DFT results

Task: estimate the PBEsol on HSE06 geometries result for interstitial H (charge -1; 0.5 Å into the amorphous SiO2 from the interface; nearest its centre are H at 0.0 Å, Si at 1.5 Å and Hf at 2.1 Å) in a stack of monoclinic HfO2(001) on amorphous SiO2 (remark: atoms' shifts narrowly missed their lab check; one small model of the interface).
Answer: defect-induced ΔE_B(O 1s) (initial state, one atom 2.6 Å from the defect center, higher of 2 distinct values there) -0.22 eV, defect-induced Si 2p BE shift in the initial-state approximation (one atom, 2.7 Å from the defect center) -0.71 eV, defect-induced O 1s BE shift in the initial-state approximation (one atom, 2.7 Å from the defect center) -0.24 eV, defect-induced O 1s BE shift in the initial-state approximation (one atom, 2.8 Å from the defect center) -0.38 eV, defect-induced Si 2p BE shift in the initial-state approximation (one atom, 2.9 Å from the defect center) -0.27 eV and defect-induced O 1s BE shift in the initial-state approximation (one atom, 2.9 Å from the defect center) -0.71 eV

Task: estimate the PBEsol on HSE06 geometries result for C on O's site with added H (charge +7; 2.8 Å into the amorphous InGaZnO4 from the interface; nearest its centre are O at 1.7 Å, O at 1.7 Å and H at 1.8 Å) in a stack of amorphous Al2O3/amorphous InGaZnO4 heterostructure (remark: atoms' shifts narrowly missed their lab check; one small model of the interface; includes a wider rearrangement of the stack; an unsure alignment; atoms move off their sites).
Answer: defect-induced chemical shift of the oxygen 1s binding energy (initial state, one atom, lower-valued of 2 environments at 1.7 Å from the defect centre) 2.57 eV, defect-induced ΔE_B(O 1s) (initial state, one atom 1.7 Å from the defect center, higher of 2 distinct values there) 3.71 eV, defect-induced Ga 2p BE shift in the initial-state approximation (one atom, 1.9 Å from the defect center) 2.14 eV, defect-induced O 1s BE shift in the initial-state approximation (one atom, 2.0 Å from the defect center) 1.85 eV, defect-induced O 1s BE shift in the initial-state approximation (one atom, 2.4 Å from the defect center) 1.07 eV and defect-induced Ga 2p BE shift in the initial-state approximation (one atom, 2.6 Å from the defect center) 1.61 eV